Formula; Space group; Method; Number of 2p electrons per carbon atom in filled states; VBM-referenced center of mass of the occupied C 2p partial DOS [eV]; Number of 1s electrons per hydrogen atom in filled states; VBM-referenced center of mass of the occupied H 1s partial DOS [eV]; Number of 2p electrons per oxygen atom in filled states; VBM-referenced center of mass of the occupied O 2p partial DOS [eV]
C18H12FNO3; P-1; r²SCAN+rVV10; 2.6; -5.47; 0.7; -6.14; 4.4; -4.29